Relaxed structures from a DFT study of interstitial O near the interface of Al2O3 on GaN(0001)

They can include metastable forms and reference structures, such as a clean host or a free molecule. Learned potentials proposed many of the starting structures, and made any amorphous part.

A periodic cell (Al52Ga75H4N75O80, charge -1, net moment 1 μB), relaxed in HSE06:
286
Lattice="11.4785 0 0 -0.4415 11.47 0 -0.3313 -0.3754 23.6772" pbc="T T T"
N 5.585 3.193 0.037
N 2.516 3.933 0.035
N 0.761 9.925 0.014
N 7.852 5.4 0.123
N 0.326 1.56 0.189
N 8.68 2.323 0.158
N 4.747 6.211 0.162
N 6.923 8.499 0.193
N 3.872 9.304 0.168
N 6.5 0.09 0.272
N 1.671 6.959 0.296
N 10.027 7.727 0.343
N 9.137 10.785 0.294
N 10.933 4.619 0.496
Ga 5.146 1.422 0.684
Ga 2.136 2.126 0.68
Ga 7.347 3.657 0.729
Ga 4.298 4.422 0.745
Ga 2.494 10.554 0.685
Ga 10.423 2.798 0.793
Ga 1.261 5.156 0.821
Ga 9.55 5.923 0.828
Ga 6.55 6.681 0.777
Ga 3.464 7.509 0.794
Ga 5.627 9.755 0.844
Ga 10.962 11.198 0.768
Ga 8.266 0.597 0.888
Ga 0.311 8.235 0.876
Ga 8.674 8.977 0.877
N 5.166 1.384 2.685
N 2.094 2.143 2.668
N 7.382 3.657 2.724
N 4.285 4.435 2.72
N 2.514 10.562 2.685
N 10.94 11.294 2.733
N 8.267 0.608 2.814
N 10.477 2.87 2.755
N 1.223 5.189 2.775
N 9.592 5.946 2.81
N 6.512 6.723 2.752
N 3.419 7.504 2.751
N 0.337 8.255 2.812
N 8.705 9.019 2.822
N 5.618 9.793 2.785
Ga 3.41 0.87 3.329
Ga 5.616 3.158 3.342
Ga 6.48 0.12 3.382
Ga 0.345 1.612 3.36
Ga 8.702 2.404 3.396
Ga 2.538 3.905 3.374
Ga 10.923 4.671 3.386
Ga 7.822 5.437 3.38
Ga 4.744 6.22 3.358
Ga 1.664 6.977 3.404
Ga 10.036 7.734 3.409
Ga 6.937 8.508 3.407
Ga 3.837 9.3 3.364
Ga 0.782 10.044 3.4
Ga 9.17 10.805 3.402
N 6.499 0.134 5.335
N 3.407 0.885 5.302
N 0.338 1.636 5.326
N 5.624 3.178 5.31
N 2.529 3.929 5.336
N 7.83 5.466 5.338
N 4.742 6.244 5.321
N 3.845 9.309 5.327
N 8.724 2.416 5.352
N 10.931 4.69 5.353
N 1.653 6.989 5.358
N 10.048 7.758 5.365
N 6.949 8.541 5.359
N 0.772 10.056 5.353
N 9.174 10.829 5.359
Ga 4.3 4.456 5.934
Ga 8.274 0.627 5.968
Ga 5.166 1.402 5.951
Ga 2.092 2.149 5.979
Ga 10.498 2.908 5.983
Ga 7.389 3.689 5.961
Ga 1.211 5.208 5.991
Ga 9.599 5.97 5.968
Ga 6.514 6.75 5.955
Ga 3.418 7.522 5.957
Ga 0.333 8.273 5.99
Ga 8.73 9.042 5.979
Ga 5.614 9.822 5.959
Ga 2.529 10.584 5.977
Ga 10.938 11.334 5.998
N 8.28 0.637 7.924
N 5.159 1.422 7.902
N 2.086 2.17 7.945
N 10.508 2.918 7.949
N 7.401 3.707 7.914
N 4.3 4.484 7.881
N 9.599 5.987 7.924
N 6.53 6.784 7.903
N 3.417 7.546 7.911
N 0.339 8.284 7.949
N 8.754 9.06 7.932
N 5.617 9.852 7.912
N 2.521 10.602 7.93
N -0.082 -0.126 7.957
N 1.207 5.229 7.968
Ga 8.726 2.421 8.542
Ga 5.621 3.207 8.507
Ga 2.559 3.95 8.549
Ga 4.759 6.273 8.494
Ga 6.966 8.589 8.513
Ga 3.85 9.339 8.544
Ga 6.496 0.176 8.555
Ga 3.41 0.903 8.592
Ga 0.338 1.641 8.632
Ga 10.895 4.717 8.581
Ga 7.833 5.5 8.558
Ga 1.667 7.027 8.575
Ga 10.056 7.757 8.582
Ga 0.782 10.055 8.621
Ga 9.184 10.851 8.577
N 5.621 3.248 10.432
N 4.779 6.31 10.418
N 6.984 8.66 10.444
N 6.473 0.245 10.504
N 3.387 0.919 10.55
N 8.731 2.442 10.482
N 2.591 3.969 10.513
N 7.809 5.522 10.522
N 10.065 7.741 10.538
N 3.842 9.372 10.487
N 9.213 10.88 10.522
N 0.337 1.632 10.628
N 10.87 4.733 10.558
N 1.694 7.021 10.561
N 0.798 10.012 10.591
Ga 7.382 3.709 11.046
Ga 1.216 5.213 11.009
Ga 10.463 2.921 11.144
Ga 4.368 4.549 11.077
Ga 6.512 6.864 11.072
Ga 3.487 7.58 11.082
Ga 8.772 9.103 11.081
Ga 5.626 9.915 11.053
Ga 8.27 0.659 11.172
Ga 5.134 1.522 11.175
Ga 2.112 2.21 11.211
Ga 2.533 10.611 11.23
Ga 9.529 6.013 11.272
Ga 0.334 8.229 11.252
Ga -0.516 11.274 11.293
H 8.302 0.608 12.71
O 1.089 5.068 12.844
O 6.616 7.405 12.826
O 4.77 1.987 12.936
O 7.303 3.39 12.872
O 4.751 4.795 12.923
O 3.903 7.525 12.877
O 9.1 8.995 12.909
O 5.346 10.003 12.871
O 1.816 2.477 13.048
O 10.379 3.035 13.081
O 9.05 6.157 13.133
O -0.235 10.782 13.097
O 2.574 10.882 13.121
O 0.237 7.89 13.162
Al 8.173 7.705 13.659
Al 5.589 3.337 13.752
Al 0.487 3.634 13.783
Al 5.322 8.388 13.8
Al 8.708 2.948 13.892
Al 4.032 6.098 13.918
Al 4.192 10.883 13.943
Al 0.834 6.419 13.956
Al 10.589 9.268 14.062
Al 1.126 11.215 14.325
Al 2.83 2.45 14.529
O 8.628 1.371 14.736
O -0.293 5.263 14.833
O 2.436 6.249 14.754
O 6.984 8.653 14.834
Al 9.341 5.772 14.921
O 5.503 0.519 15.001
O 4.107 3.624 15.024
O 5.113 6.879 15.035
O 4.286 9.425 14.973
O 9.655 7.669 15.081
O 0.379 0.817 15.243
O 6.644 3.025 15.224
O 8.966 4.059 15.185
O 0.713 9.687 15.2
O 9.439 10.309 15.195
O 2.994 0.824 15.272
O 1.332 3.188 15.338
Al 10.098 0.566 15.415
Al 7.005 1.214 15.579
O 7.545 5.984 15.65
Al 7.974 9.672 15.921
Al 6.52 7.355 16.114
Al 7.45 4.274 16.297
Al 4.492 0.898 16.52
Al 2.417 6.582 16.501
O 7.28 11.137 16.529
Al 0.569 2.075 16.608
Al -0.137 5.159 16.643
Al 4.095 9.193 16.67
O 10.263 1.637 16.825
Al 4.332 4.021 16.755
O 0.727 6.627 16.811
O 2.579 8.304 16.834
Al 0.973 9.217 16.871
O 9.749 5.898 16.965
Al 9.662 7.689 16.995
O 7.989 8.307 17.054
O 6.171 1.468 17.194
O 5.336 8.053 17.327
O 3.842 2.423 17.36
O 5.924 4.573 17.385
O 3.229 5.307 17.393
O 10.751 9.029 17.372
O 4.043 10.791 17.417
O 0.114 3.695 17.544
O 8.498 3.929 17.776
Al 7.15 0.367 18.061
Al 9.46 2.538 18.087
O 1.269 1.572 18.253
O 1.602 10.044 18.378
Al 9.071 5.525 18.699
O 8.466 1.228 18.776
O 9.751 7.344 18.975
Al 3.672 2.403 19.145
Al 5.083 7.691 19.051
Al 10.231 9.389 19.076
Al 0.668 3.068 19.192
Al 6.009 4.699 19.246
O 5.913 10.815 19.232
O -0.694 11.122 19.234
Al 1.491 0.068 19.263
O 2.385 3.681 19.344
O 3.77 8.858 19.331
O 8.626 10.172 19.325
Al 4.108 10.697 19.337
Al 2.943 5.407 19.377
O 4.687 6.011 19.436
O 1.715 6.736 19.374
O 3.503 0.675 19.483
O 10.474 2.387 19.567
O 10.626 5.102 19.581
Al 1.977 8.583 19.551
Al 9.798 0.509 19.718
O 5.126 3.232 19.73
O 7.61 5.315 19.713
Al -0.116 6.815 19.85
O 6.489 8.121 19.919
O 0.183 8.686 19.863
Al 7.086 9.712 19.902
O 1.595 0.013 21.045
Al 10.314 3.996 21.008
O 0.586 3.473 21.132
O 8.656 3.349 21.319
O 3.061 5.156 21.298
O 3.949 10.618 21.286
O 9.279 0.503 21.434
O 2.059 8.7 21.367
O 6.487 1.623 21.549
O 3.487 2.32 21.488
Al 5.316 2.888 21.646
O 5.904 4.72 21.582
O -0.104 7.113 21.633
Al 3.164 0.478 21.66
O 4.81 7.627 21.729
O 9.919 9.123 21.673
O 7.161 9.767 21.665
Al 2.239 3.634 21.803
Al 7.822 5.088 21.756
O 7.916 6.949 21.795
Al 0.294 8.946 21.769
Al 6.598 8.066 21.912
Al 8.129 1.823 21.954
O 9.679 5.336 22.013
Al 4.542 5.851 21.969
Al 3.645 9 21.985
Al 8.758 10.332 22.146
Al 9.663 7.154 22.164
H -0.002 1.15 22.846
H 6.214 -0.274 22.929
H 1.23 6.607 22.956
N 3.083 0.465 23.645

A periodic cell (Al52Ga75H4N75O80, charge -1, net moment 1 μB), relaxed in HSE06:
286
Lattice="11.4785 0 0 -0.4415 11.47 0 -0.3313 -0.3754 23.6772" pbc="T T T"
N 5.545 3.203 0.024
N 0.727 9.953 0.017
N 2.486 3.953 0.07
N 0.287 1.593 0.207
N 8.643 2.324 0.186
N 10.876 4.631 0.163
N 4.732 6.226 0.173
N 6.879 8.554 0.233
N 3.84 9.313 0.189
N 6.468 0.117 0.278
N 1.632 6.958 0.305
N 9.991 7.724 0.296
N 9.116 10.798 0.295
N 7.8 5.436 0.478
Ga 5.094 1.435 0.677
Ga 2.112 2.137 0.682
Ga 2.461 10.568 0.693
Ga 10.397 2.866 0.814
Ga 7.276 3.587 0.754
Ga 4.265 4.433 0.755
Ga 1.167 5.142 0.8
Ga 3.418 7.513 0.797
Ga 10.935 11.227 0.779
Ga 8.241 0.597 0.902
Ga 9.624 5.941 0.87
Ga 6.455 6.786 0.859
Ga 0.281 8.253 0.851
Ga 8.65 8.992 0.882
Ga 5.577 9.799 0.876
N 5.137 1.398 2.687
N 2.066 2.151 2.673
N 7.351 3.665 2.742
N 4.259 4.451 2.731
N 2.486 10.571 2.693
N 10.912 11.307 2.74
N 8.241 0.614 2.826
N 10.45 2.892 2.76
N 1.174 5.191 2.756
N 9.586 5.95 2.815
N 6.476 6.752 2.805
N 3.388 7.51 2.756
N 0.303 8.266 2.795
N 8.684 9.025 2.825
N 5.586 9.812 2.81
Ga 3.381 0.879 3.336
Ga 6.45 0.14 3.398
Ga 0.319 1.624 3.364
Ga 8.683 2.408 3.409
Ga 5.577 3.167 3.358
Ga 2.504 3.918 3.367
Ga 10.907 4.67 3.418
Ga 7.798 5.45 3.391
Ga 4.702 6.23 3.387
Ga 1.626 6.979 3.391
Ga 10.017 7.751 3.423
Ga 6.913 8.54 3.436
Ga 3.804 9.306 3.377
Ga 0.755 10.051 3.401
Ga 9.147 10.814 3.414
N 6.478 0.143 5.346
N 3.386 0.891 5.307
N 0.315 1.642 5.329
N 5.603 3.184 5.319
N 2.506 3.937 5.332
N 7.813 5.473 5.342
N 4.719 6.249 5.338
N 1.629 6.991 5.348
N 3.823 9.312 5.335
N 8.703 2.421 5.36
N 10.909 4.695 5.368
N 10.026 7.761 5.371
N 6.931 8.552 5.377
N 0.75 10.058 5.352
N 9.152 10.833 5.365
Ga 4.277 4.459 5.944
Ga 8.253 0.631 5.981
Ga 5.144 1.407 5.962
Ga 2.071 2.155 5.981
Ga 10.478 2.91 5.996
Ga 7.37 3.694 5.973
Ga 1.193 5.214 6
Ga 9.579 5.975 5.986
Ga 6.495 6.757 5.966
Ga 3.391 7.527 5.964
Ga 0.314 8.274 5.994
Ga 8.712 9.049 5.997
Ga 5.591 9.83 5.973
Ga 2.506 10.587 5.98
Ga 10.918 11.337 6.002
N 8.265 0.637 7.933
N 5.147 1.422 7.908
N 2.072 2.169 7.943
N 7.389 3.708 7.923
N 4.289 4.482 7.886
N 9.585 5.986 7.934
N 6.517 6.785 7.91
N 3.4 7.544 7.912
N 0.325 8.279 7.948
N 8.74 9.059 7.943
N 5.603 9.854 7.92
N 2.506 10.599 7.93
N 10.495 2.919 7.954
N 1.193 5.228 7.97
N -0.541 11.341 7.957
Ga 5.608 3.204 8.518
Ga 4.745 6.274 8.5
Ga 6.95 8.591 8.528
Ga 3.837 9.336 8.547
Ga 6.482 0.176 8.57
Ga 3.398 0.901 8.589
Ga 0.324 1.637 8.634
Ga 8.716 2.42 8.554
Ga 2.547 3.95 8.551
Ga 10.885 4.716 8.594
Ga 7.819 5.502 8.572
Ga 1.654 7.025 8.585
Ga 10.044 7.756 8.594
Ga 0.766 10.05 8.619
Ga 9.17 10.85 8.589
N 5.616 3.238 10.443
N 4.771 6.308 10.42
N 6.463 0.245 10.517
N 3.383 0.908 10.541
N 8.734 2.438 10.489
N 2.59 3.962 10.507
N 7.801 5.521 10.533
N 10.057 7.736 10.542
N 6.969 8.66 10.456
N 3.838 9.362 10.482
N 9.201 10.872 10.53
N 0.328 1.617 10.622
N 10.868 4.728 10.566
N 1.689 7.012 10.564
N 0.787 9.998 10.579
Ga 7.383 3.703 11.048
Ga 1.216 5.203 11.02
Ga 4.367 4.546 11.079
Ga 6.499 6.862 11.089
Ga 3.481 7.577 11.092
Ga 8.76 9.094 11.094
Ga 5.61 9.917 11.078
Ga 8.263 0.656 11.184
Ga 5.119 1.514 11.186
Ga 2.104 2.197 11.188
Ga 10.469 2.914 11.159
Ga 2.525 10.593 11.211
Ga 9.526 6.008 11.284
Ga 0.328 8.216 11.259
Ga -0.523 11.255 11.295
H 8.295 0.603 12.722
O 6.602 7.41 12.84
O 7.327 3.357 12.866
O 4.807 4.805 12.907
O 1.128 5.036 12.851
O 3.907 7.529 12.884
O 9.092 8.967 12.913
O 5.308 10.03 12.886
O 4.733 1.992 12.959
O 1.845 2.442 13.015
O 10.421 3.016 13.089
O 9.056 6.146 13.138
O -0.243 10.726 13.087
O 2.556 10.832 13.081
O 0.245 7.844 13.157
Al 8.161 7.685 13.673
Al 5.631 3.332 13.752
Al 0.552 3.591 13.804
Al 5.308 8.425 13.818
Al 8.743 2.932 13.895
Al 4.073 6.096 13.913
Al 0.874 6.387 13.963
Al 4.144 10.941 13.987
Al 10.587 9.211 14.07
Al 1.143 11.136 14.288
Al 2.937 2.382 14.441
O 8.711 1.36 14.747
O 2.479 6.221 14.754
O 6.99 8.663 14.842
O -0.239 5.238 14.852
Al 9.391 5.773 14.923
O 5.606 0.512 14.992
O 4.165 3.619 14.974
O 4.28 9.457 14.995
O 5.119 6.896 15.053
O 9.673 7.667 15.078
O 3.148 0.725 15.159
O 0.482 0.778 15.209
O 6.712 3.009 15.21
O 9 4.066 15.165
O 0.73 9.618 15.188
O 9.469 10.288 15.19
O 1.454 3.121 15.319
Al 10.2 0.536 15.384
Al 7.088 1.205 15.589
O 7.565 5.99 15.643
Al 7.996 9.679 15.92
Al 6.537 7.362 16.118
Al 7.508 4.268 16.28
Al 4.584 0.886 16.501
Al 2.47 6.564 16.499
Al 0.697 2.033 16.636
O 7.321 11.137 16.553
Al 4.347 4.004 16.697
Al -0.099 5.162 16.677
Al 4.117 9.214 16.693
O 10.382 1.532 16.819
O 0.775 6.639 16.801
O 2.631 8.281 16.84
O 9.774 5.902 16.924
Al 0.995 9.139 16.86
Al 9.656 7.679 17.008
O 8.001 8.315 17.058
O 6.226 1.482 17.198
O 3.864 2.406 17.258
O 5.939 4.552 17.316
O 5.366 8.074 17.342
O 3.249 5.262 17.398
O 10.763 8.999 17.372
O 4.078 10.815 17.447
O 0.107 3.622 17.471
O 8.594 3.896 17.747
Al 9.586 2.504 18.022
Al 7.202 0.388 18.079
O 1.578 1.498 18.15
O 1.611 9.998 18.362
Al 9.195 5.474 18.673
O 8.524 1.25 18.763
Al 3.304 2.352 18.94
O 9.743 7.296 18.995
Al 10.262 9.43 19.048
Al 5.905 4.674 19.121
Al 5.098 7.724 19.061
Al 1.515 0.051 19.223
O -0.667 11.145 19.18
O 10.922 5.141 19.301
O 5.957 10.838 19.253
Al 0.358 3.564 19.361
O 2.179 3.746 19.392
Al 2.957 5.4 19.399
O 4.696 6.044 19.42
O 1.774 6.773 19.405
O 3.8 8.9 19.358
O 8.664 10.174 19.368
Al 4.155 10.732 19.369
O 10.574 2.313 19.503
O 7.563 5.278 19.543
O 3.532 0.685 19.571
Al 1.997 8.601 19.56
Al 9.87 0.584 19.723
O 4.858 3.322 19.659
Al -0.088 6.822 19.879
O 0.172 8.697 19.876
Al 7.115 9.717 19.911
O 6.5 8.131 19.955
O 1.587 -0.076 21.028
O 0.482 3.668 21.317
O 3.104 5.144 21.315
Al 7.815 5.166 21.318
O 3.985 10.637 21.333
O 9.277 0.559 21.439
O 6.503 1.761 21.432
O 9.593 5.618 21.428
O 2.062 8.729 21.374
Al 5.222 2.915 21.523
Al 3.146 0.483 21.622
O 3.412 2.328 21.56
O 8.716 3.477 21.599
O 5.96 4.73 21.581
O -0.085 7.17 21.688
O 4.784 7.642 21.75
O 9.877 9.132 21.686
O 7.15 9.789 21.684
Al 2.213 3.663 21.835
Al 0.306 9.001 21.762
O 7.76 6.895 21.917
Al 8.115 1.88 21.971
Al 10.367 4.16 21.965
Al 4.571 5.861 21.979
Al 6.536 8.112 21.951
Al 3.633 9.025 22.004
Al 9.605 7.279 22.091
Al 8.74 10.383 22.141
H 6.176 -0.285 22.935
H -0.053 1.181 22.864
H 1.185 6.628 22.964
N 3.043 0.468 23.647

A periodic cell (Al52Ga75H4N75O80, charge -2), relaxed in HSE06:
286
Lattice="11.4785 0 0 -0.4415 11.47 0 -0.3313 -0.3754 23.6772" pbc="T T T"
N 5.557 3.204 0.009
N 0.744 9.957 0.022
N 2.494 3.947 0.083
N 7.85 5.43 0.07
N 4.744 6.218 0.15
N 0.298 1.583 0.212
N 8.65 2.317 0.184
N 10.9 4.606 0.192
N 6.888 8.541 0.214
N 3.847 9.308 0.19
N 6.473 0.103 0.28
N 1.646 6.952 0.302
N 10.003 7.738 0.299
N 9.12 10.799 0.295
Ga 5.116 1.44 0.667
Ga 2.119 2.132 0.686
Ga 7.324 3.68 0.68
Ga 4.28 4.431 0.741
Ga 2.472 10.562 0.701
Ga 10.4 2.855 0.814
Ga 1.169 5.14 0.806
Ga 9.561 5.917 0.788
Ga 6.55 6.702 0.752
Ga 3.441 7.5 0.788
Ga 0.289 8.247 0.835
Ga 10.941 11.218 0.776
Ga 8.242 0.603 0.899
Ga 8.655 8.986 0.866
Ga 5.592 9.776 0.87
N 5.147 1.392 2.683
N 2.074 2.145 2.678
N 7.364 3.669 2.704
N 4.27 4.443 2.721
N 6.502 6.73 2.739
N 2.497 10.566 2.7
N 10.921 11.301 2.743
N 8.247 0.609 2.826
N 10.458 2.881 2.765
N 1.187 5.188 2.763
N 9.588 5.943 2.771
N 3.404 7.503 2.75
N 0.318 8.261 2.791
N 8.692 9.022 2.816
N 5.596 9.801 2.806
Ga 3.394 0.877 3.332
Ga 5.603 3.167 3.331
Ga 6.459 0.13 3.387
Ga 0.324 1.62 3.363
Ga 8.68 2.412 3.387
Ga 2.516 3.916 3.36
Ga 10.904 4.673 3.39
Ga 7.813 5.442 3.358
Ga 4.734 6.225 3.351
Ga 1.64 6.975 3.383
Ga 10.024 7.733 3.389
Ga 6.923 8.512 3.4
Ga 3.815 9.298 3.369
Ga 0.762 10.044 3.396
Ga 9.152 10.807 3.404
N 6.485 0.137 5.341
N 3.394 0.888 5.308
N 0.323 1.638 5.332
N 5.614 3.181 5.307
N 2.515 3.933 5.331
N 7.822 5.469 5.325
N 4.733 6.246 5.318
N 1.639 6.988 5.347
N 3.831 9.308 5.332
N 8.708 2.418 5.351
N 10.915 4.693 5.356
N 10.035 7.754 5.353
N 6.938 8.542 5.356
N 0.757 10.055 5.353
N 9.16 10.829 5.363
Ga 4.288 4.457 5.928
Ga 8.261 0.63 5.969
Ga 5.154 1.406 5.952
Ga 2.078 2.153 5.978
Ga 10.482 2.91 5.984
Ga 7.378 3.693 5.958
Ga 1.198 5.21 5.988
Ga 9.585 5.972 5.969
Ga 6.505 6.75 5.951
Ga 3.403 7.518 5.952
Ga 0.319 8.269 5.983
Ga 8.719 9.039 5.976
Ga 5.602 9.821 5.957
Ga 2.515 10.584 5.976
Ga 10.925 11.334 5.998
N 8.272 0.636 7.926
N 5.152 1.422 7.904
N 2.077 2.169 7.946
N 7.395 3.708 7.915
N 4.294 4.481 7.879
N 9.59 5.984 7.926
N 6.523 6.782 7.902
N 3.407 7.54 7.907
N 0.329 8.277 7.944
N 8.745 9.055 7.932
N 5.61 9.85 7.91
N 2.512 10.599 7.93
N 10.5 2.917 7.952
N 1.198 5.226 7.967
N -0.533 11.341 7.958
Ga 8.72 2.419 8.549
Ga 5.615 3.205 8.51
Ga 4.752 6.271 8.495
Ga 6.956 8.587 8.518
Ga 3.844 9.333 8.54
Ga 6.489 0.173 8.558
Ga 3.403 0.902 8.59
Ga 0.33 1.638 8.636
Ga 2.552 3.95 8.55
Ga 10.888 4.715 8.589
Ga 7.825 5.499 8.566
Ga 1.659 7.022 8.579
Ga 10.049 7.753 8.587
Ga 0.772 10.048 8.616
Ga 9.175 10.846 8.579
N 5.622 3.242 10.436
N 4.775 6.307 10.418
N 6.973 8.659 10.449
N 6.469 0.24 10.505
N 3.387 0.913 10.547
N 8.734 2.437 10.489
N 2.59 3.965 10.512
N 7.804 5.521 10.53
N 10.059 7.734 10.541
N 3.84 9.362 10.479
N 9.206 10.87 10.524
N 0.333 1.622 10.633
N 10.867 4.728 10.566
N 1.69 7.012 10.562
N 0.791 9.998 10.581
Ga 1.214 5.204 11.025
Ga 7.385 3.704 11.054
Ga 4.37 4.545 11.082
Ga 6.504 6.864 11.086
Ga 3.483 7.576 11.088
Ga 8.763 9.094 11.091
Ga 5.614 9.916 11.073
Ga 8.266 0.652 11.179
Ga 5.132 1.515 11.181
Ga 2.111 2.202 11.211
Ga 10.467 2.917 11.167
Ga 2.528 10.596 11.214
Ga 9.526 6.008 11.291
Ga 0.329 8.217 11.261
Ga -0.52 11.257 11.294
H 8.29 0.588 12.717
O 6.603 7.416 12.836
O 4.778 1.982 12.948
O 7.325 3.379 12.877
O 4.784 4.797 12.916
O 1.1 5.048 12.857
O 3.902 7.528 12.882
O 9.091 8.97 12.911
O 5.308 10.029 12.881
O 1.849 2.47 13.043
O 10.404 3.03 13.098
O 9.047 6.143 13.148
O -0.245 10.735 13.087
O 2.554 10.838 13.086
O 0.236 7.851 13.162
Al 8.161 7.69 13.68
Al 5.622 3.332 13.768
Al 0.526 3.609 13.821
Al 5.305 8.424 13.82
Al 8.727 2.954 13.921
Al 4.058 6.097 13.917
Al 0.854 6.394 13.979
Al 4.148 10.945 13.98
Al 10.58 9.223 14.076
Al 1.136 11.15 14.3
Al 2.893 2.412 14.511
O 8.691 1.366 14.739
O 2.465 6.22 14.756
O 6.984 8.666 14.844
O -0.263 5.245 14.865
Al 9.364 5.777 14.949
O 5.59 0.521 14.996
O 4.165 3.618 15.008
O 5.116 6.897 15.041
O 4.275 9.463 14.992
O 9.648 7.667 15.089
O 3.12 0.741 15.17
O 0.459 0.789 15.211
O 6.708 3.028 15.229
O 8.996 4.066 15.209
O 0.709 9.627 15.19
O 9.453 10.295 15.188
O 1.412 3.141 15.348
Al 10.177 0.545 15.389
Al 7.074 1.214 15.594
O 7.546 5.985 15.658
Al 7.986 9.681 15.932
Al 6.524 7.363 16.124
Al 7.496 4.276 16.344
Al 4.57 0.891 16.507
Al 2.455 6.553 16.507
O 7.312 11.146 16.553
Al 0.663 2.035 16.661
Al -0.14 5.166 16.698
Al 4.093 9.215 16.694
O 10.353 1.544 16.82
Al 4.385 4.004 16.752
O 0.76 6.628 16.802
O 2.61 8.276 16.82
Al 0.969 9.133 16.863
O 9.747 5.908 16.97
Al 9.629 7.674 17.045
O 7.976 8.315 17.066
O 6.214 1.489 17.196
O 3.85 2.401 17.267
O 5.341 8.067 17.329
O 5.958 4.553 17.413
O 3.254 5.263 17.399
O 10.738 8.997 17.38
O 4.064 10.82 17.442
O 0.059 3.628 17.5
O 8.581 3.914 17.801
Al 9.591 2.529 18.042
Al 7.201 0.408 18.082
O 1.557 1.479 18.145
O 1.608 9.996 18.339
O 8.522 1.268 18.763
Al 9.152 5.475 18.791
Al 3.291 2.349 18.954
O 9.735 7.317 19.035
Al 5.08 7.721 19.052
Al 10.24 9.413 19.078
Al 1.51 0.028 19.222
O -0.673 11.131 19.192
Al 5.929 4.672 19.292
O 3.789 8.908 19.326
O 8.64 10.189 19.329
O 5.937 10.874 19.251
Al 0.341 3.572 19.396
O 2.158 3.744 19.368
O 10.897 5.149 19.373
Al 2.946 5.39 19.396
O 4.671 6.052 19.443
O 1.77 6.769 19.387
Al 4.141 10.735 19.367
O 10.592 2.292 19.503
Al 2.001 8.595 19.547
O 3.476 0.663 19.578
Al 9.866 0.582 19.715
O 4.818 3.286 19.663
O 7.593 5.254 19.713
Al -0.077 6.838 19.898
O 6.466 8.178 19.931
O 0.193 8.702 19.851
Al 7.098 9.752 19.905
O 1.579 -0.196 21.046
O 0.49 3.638 21.329
O 3.055 5.144 21.311
O 3.984 10.632 21.329
O 9.283 0.553 21.428
O 6.509 1.77 21.433
O 2.084 8.705 21.361
Al 5.202 2.896 21.538
O 5.865 4.72 21.483
Al 3.124 0.451 21.634
O 3.375 2.3 21.561
O 8.793 3.42 21.575
Al 7.807 5.18 21.635
O 9.608 5.614 21.59
O 9.913 9.2 21.648
O -0.075 7.224 21.683
O 4.787 7.648 21.742
Al 0.337 9.08 21.737
O 7.14 9.834 21.674
O 7.834 7.045 21.817
Al 2.206 3.653 21.858
Al 6.54 8.147 21.933
Al 8.13 1.875 21.965
Al 10.38 4.131 21.996
Al 4.532 5.866 21.951
Al 3.639 9.02 22.009
Al 9.625 7.322 22.087
Al 8.741 10.395 22.142
H 6.19 -0.298 22.937
H -0.052 1.176 22.87
H 1.196 6.627 22.961
N 3.052 0.461 23.651
